DFT results

- Ga3AlN3As (space group Pm): GGA-PBEsol average volume per atom 13 Å³ per atom
- cubic Al3Mn (space group Pm-3m), under an applied pressure of 12 GPa: r²SCAN net magnetization 0.5 μB/atom
- orthorhombic CuRh2Ta (space group Pmmm): r²SCAN (remark: without LO-TO splitting) maximum zone-center phonon frequency (no LO-TO splitting) 234 cm-1
- thortveitite (scandium pyrosilicate) (space group C2/m), -3% equibiaxial strain in (100): DFT-LDA elastic strain energy 15.83 meV atom⁻¹, average in-plane normal stress (+ tensile, − compressive) -7.269 GPa
- 2H-NbS2 (space group P63/mmc), +4.5% shear strain between [1-100] and [0001]: HSE06+D3(BJ) lowest q = 0 optical phonon frequency ν_opt (minus sign if imaginary) 38.64 cm-1
- rhombohedral AlPSi (space group R3m), +0.75% equibiaxial strain in (11-20): HSE calculated lowest direct bandgap 2.584 eV
- Cs3RbAu2AsP (space group Pm): PET-MAD-S 1.6 (machine-learned potential) heat of formation -0.6 eV atom⁻¹
- orthorhombic Ag2CdGeS2Se2 (space group Fmm2): GGA-PBEsol (remark: without LO-TO splitting) maximum zone-center phonon frequency (no LO-TO splitting) 339 cm-1